Computed values

Crystal & Space group & Method & Crystallographic density Dx [g cm⁻³] & Signed distance to the hull of all other phases (positive above) [meV atom⁻¹] & Cohesion energy [eV atom⁻¹] & Electronic density of states at the Fermi level N(EF) [per eV per atom] \\
\hline
Ba3SrO3 & P4/nmm & r2SCAN & 4.71 & 41 & 4.74 & 0.18 \\